First-principles data

| Compound | Case | Theory | Remark | ⟨Z*_aa⟩ of Hf [e] | Average Hf Born charge Z* parallel to b [e] | ⟨Z*_cc⟩ of Hf [e] | ⟨Z*_aa⟩ of O [e] | Average O Born charge Z* parallel to b [e] | ⟨Z*_cc⟩ of O [e] |
|---|---|---|---|---|---|---|---|---|---|
| perovskite (BaZrO3)_8 containing 4 substitutional Hf at Zr positions | single SQS cell, stress σ = 0, SG P42/mmc, pseudocubic setting with a ≤ b ≤ c | PBEsol on r²SCAN+rVV10 geometries | not checked against measurements | 5.93 | 5.93 | 5.93 | -2.91 | -2.91 | -2.91 |